Computed values

- Al2MoO6 (space group P42/mnm, No. 136), (110) facet: GGA-PBEsol VBM depth below vacuum 7.24 eV
- Ca2CuO3 (space group Immm, No. 71), (001) facet: r²SCAN VBM depth below vacuum 3.21 eV
- CdIn2SiP4 (space group I-42m), (102) surface: r2SCAN+rVV10 VBM depth below vacuum 5.58 eV
- BeNiAl3BO8 (space group Pmc21, No. 26), (100) facet: r2SCAN+U VBM depth below vacuum 6.13 eV
- ThHfZrN4 (space group Cmc21, No. 36), (130) facet: r²SCAN VBM depth below vacuum 3.40 eV
- AgCuTa2O6 (space group C2/m, No. 12), (111) facet: r²SCAN VBM depth below vacuum 7.45 eV
- MgIn2S4 (space group I-42m, No. 121), (103) facet: r²SCAN VBM depth below vacuum 6.84 eV
- Sn2O3 (space group R-3, No. 148), (0001) facet: r2SCAN+rVV10 VBM depth below vacuum 5.61 eV
- scheelite-type PbWO4 (space group I41/a), (101) surface: r²SCAN VBM depth below vacuum 6.23 eV
- SrPdSn2O6 (space group Cmmm, No. 65), (021) facet: r2SCAN+rVV10 VBM depth below vacuum 4.37 eV
- RuTeSe (space group P213), (100) surface: r2SCAN+rVV10 VBM depth below vacuum 5.13 eV
- KNdCl4 (space group P4/mmm, No. 123), (101) facet: r2SCAN+rVV10 (remark: 4f levels left out) VBM depth below vacuum 7.41 eV
- Ag3TaO4 (space group I-43m), (310) surface: r²SCAN VBM depth below vacuum 5.68 eV
- Ca9Y2O12 (space group C2/m), (112) surface: r²SCAN VBM depth below vacuum 4.24 eV
- La3AgSnS7 (space group P63, No. 173), (10-10) facet: r²SCAN VBM depth below vacuum 5.81 eV
- Se4N4 (space group C2/c), (11-1) surface: r2SCAN+rVV10 VBM depth below vacuum 5.89 eV
- Bi2AsS2 (space group C2/m, No. 12), (20-1) facet: r2SCAN+rVV10 VBM depth below vacuum 4.25 eV
- Li2ZrSnS4 (space group P2/c, No. 13), (010) facet: r2SCAN+D3 VBM depth below vacuum 5.01 eV
- Cu2BeSiTe4 (space group Pc), (010) surface: r²SCAN VBM depth below vacuum 4.89 eV
- Hg3CdSe4 (space group Pmn21), (110) surface: r2SCAN+rVV10 VBM depth below vacuum 5.65 eV
- CdPtO2(OH)2 (space group C2/m, No. 12), (100) facet: r²SCAN VBM depth below vacuum 4.84 eV
- Ba3SnGe3Se (space group Pnma, No. 62), (211) facet: r²SCAN VBM depth below vacuum 3.34 eV
- BaO (space group F-43m, No. 216), (110) facet: r²SCAN VBM depth below vacuum 2.92 eV [experiment: BaO (Fm-3m): ionisation energy = 5 eV (photoemission threshold)]
- BaLa2O4 (space group Fd-3m, No. 227), (311) facet: r²SCAN VBM depth below vacuum 3.42 eV
- BaBi2O6 (space group P-31m, No. 162), (0001) facet: r²SCAN VBM depth below vacuum 5.19 eV
- Mg22SnTe24 (space group P-42m, No. 111), (001) facet: r2SCAN+rVV10 VBM depth below vacuum 5.56 eV
- MgZn2TeSe2 (space group Cmc21, No. 36), (010) facet: r2SCAN+rVV10 VBM depth below vacuum 5.98 eV
- CdBeS2 (space group I-42d, No. 122), (102) facet: r2SCAN+rVV10 VBM depth below vacuum 6.51 eV
- Mg2PtSn2O8 (space group C2/m, No. 12), (100) facet: r²SCAN VBM depth below vacuum 5.92 eV
- ZrSnO3 (space group R-3, No. 148), (0001) facet: r²SCAN VBM depth below vacuum 5.37 eV
- Be2AlSbTe2 (space group Cmc21, No. 36), (100) facet: r2SCAN+rVV10 VBM depth below vacuum 5.31 eV
- cubic SrF2 (space group Fm-3m), (111) surface: r²SCAN VBM depth below vacuum 8.11 eV [experiment: SrF2 (Fm-3m): ionisation energy = 10.96 eV (printed as work function, counted from valence band top)]